At the PBEsol level, ZrCoH3 (Cmcm) shows a density of states within about 0.4 eV of the Fermi level of 0.455 states/eV per atom. According to PBE, ScFe2 (No. 227) has a density of states within about 0.4 eV of the Fermi level of 0.805 states/eV per atom and a largest spin moment on one atom of 1.766 μB. At the PBEsol level, Hf substituting for Zr in Zr3C2 (R-3c) (16.7% Hf) shows a density of states within about 0.4 eV of the Fermi level of 0.586 states/eV per atom. At the PBEsol level, a substitutional Zn impurity at the In site (Zn_{In}) (11-fold site) in Pd2In3 (No. 164) (1 in 18) (remark: doubtful) shows a density of states within about 0.4 eV of the Fermi level of 0.342 states/eV per atom. According to PBEsol, a substitutional Sb impurity at the Sn site (Sb_{Sn}) in Ge5Sn (No. 119) (1 in 5) (remark: doubtful) has a density of states within about 0.4 eV of the Fermi level of 0.130 states/eV per atom. According to PBE, a neutral vacant Si site (Va_{Si}) (site 2 of 3) in ordered Zr0.25Ti0.75Si0.75Ge0.25 (No. 6) (32-atom cell) has a density of states within about 0.4 eV of the Fermi level of 0.563 states/eV per atom. According to PBE, a substitutional Sb impurity at the Ge site (Sb_{Ge}) in Sn2CGe (No. 156) (1 in 9) has a density of states within about 0.4 eV of the Fermi level of 0.259 states/eV per atom. At the rev-vdW-DF2 level, a substitutional Nb impurity at the Al site (Nb_{Al}) in CsCl-type AlRu (12.5% Nb) (remark: doubtful) shows a density of states within about 0.4 eV of the Fermi level of 0.628 states/eV per atom. According to SCAN, NaCu4S3O (P3m1) has a density of states within about 0.4 eV of the Fermi level of 0.283 states/eV per atom. At the PBEsol level, the CuAl2-type CrSb2 (101) surface (8.5 Å film) shows a density of states within about 0.4 eV of the Fermi level of 0.829 states/eV per atom, a spin polarisation near the Fermi level of 21.25 % and a largest spin moment on one atom of 2.784 μB. According to LAK, a substitutional Pb impurity at the Bi site (Pb_{Bi}) in NiAs-type NiBi (1 in 16) has a density of states within about 0.4 eV of the Fermi level of 0.568 states/eV per atom. According to r2SCAN, a substitutional Fe impurity at the Co site (Fe_{Co}) in HfCo2 (No. 227) (1 in 16) has a density of states within about 0.4 eV of the Fermi level of 0.752 states/eV per atom. At the PBEsol level, a substitutional F impurity at the O site (F_{O}) (next to 2 Re) in ReMoO6 (No. 99) (16.7% F) shows a density of states within about 0.4 eV of the Fermi level of 0.300 states/eV per atom. At the r²SCAN+D3(BJ) level, VNbO4 (No. 14) shows a density of states within about 0.4 eV of the Fermi level of 0.239 states/eV per atom, a spin polarisation near the Fermi level of 87.54 % and a largest spin moment on one atom of 1.415 μB. At the r2SCAN level, a neutral Ge vacancy in GeP3 (R-3m) (32-atom cell) shows a density of states within about 0.4 eV of the Fermi level of 0.191 states/eV per atom. According to PBEsol, Ti substituting for Mo (6-fold site) in Nb3Mo3Al2C4 (P-3m1) (16.7% Ti) has a density of states within about 0.4 eV of the Fermi level of 0.428 states/eV per atom. At the r2SCAN level, a substitutional Bi impurity at the Sn site (Bi_{Sn}) in ZrSnTe4 (No. 164) (1 in 4) shows a density of states within about 0.4 eV of the Fermi level of 0.367 states/eV per atom. At the LDA level, HgGeSb2 (No. 160) shows a density of states within about 0.4 eV of the Fermi level of 0.352 states/eV per atom. At the r²SCAN+rVV10 level, a neutral vacant Pt site (Va_{Pt}) (next to 1 Se and 5 Te) in Pt3Se2Te4 (No. 8) (27-atom cell) (remark: doubtful: the average over energy may be far from the value at the Fermi level itself, and can even change the other way) shows a density of states within about 0.4 eV of the Fermi level of 0.277 states/eV per atom. According to PBEsol, Au2PTe3I2 (No. 6) has a density of states within about 0.4 eV of the Fermi level of 0.320 states/eV per atom. At the PBEsol level, Co2ZrSi2 (I4/mmm) shows a density of states within about 0.4 eV of the Fermi level of 0.571 states/eV per atom. According to optB88-vdW, Hf5N5O2 (No. 12) has a density of states within about 0.4 eV of the Fermi level of 0.111 states/eV per atom. According to PBEsol, a substitutional Sr impurity at the Ca site (Sr_{Ca}) in CaPd5 (No. 191) (under +1.6% of biaxial strain in the (0001) plane, 1 in 6) has a density of states within about 0.4 eV of the Fermi level of 0.839 states/eV per atom. According to PBE, In substituting for Ru in K2RuMoO6 (P4/mmm) (1 in 4) has a density of states within about 0.4 eV of the Fermi level of 0.371 states/eV per atom. According to rev-vdW-DF2, a neutral Mo-on-Te antisite in TaMoSe3Te (P3m1) (24-atom cell) has a density of states within about 0.4 eV of the Fermi level of 0.251 states/eV per atom. At the WC level, Au3Cu (P4/mmm) (under +1.5% of biaxial strain in the (001) plane) shows a density of states within about 0.4 eV of the Fermi level of 0.290 states/eV per atom. According to PBEsol, a substitutional S impurity at the F site (S_{F}) in fluorite EuF2 (1 in 16) has a density of states within about 0.4 eV of the Fermi level of 0.385 states/eV per atom, a spin polarisation near the Fermi level of 98.77 %, a net spin moment of the cell of 55 μB and a largest spin moment on one atom of 6.596 μB. At the LDA level, TaMoS2Se2 (P-6m2) shows a density of states within about 0.4 eV of the Fermi level of 0.375 states/eV per atom. At the r2SCAN level, Cu3Au-type HfIr3 shows a density of states within about 0.4 eV of the Fermi level of 0.651 states/eV per atom. At the r2SCAN level, Ti3Co3Ge2Si (No. 143) shows a density of states within about 0.4 eV of the Fermi level of 0.667 states/eV per atom. According to PBE, P substituting for C (next to 6 Ta) in HfTa4C5 (C2/m) (1 in 15) has a density of states within about 0.4 eV of the Fermi level of 0.291 states/eV per atom. According to r2SCAN, a neutral Ge-on-Se antisite defect (Ge_{Se}) (next to 3 Ge and 3 Se) in GeSb2Se4 (No. 166) (28-atom cell) has a density of states within about 0.4 eV of the Fermi level of 0.335 states/eV per atom.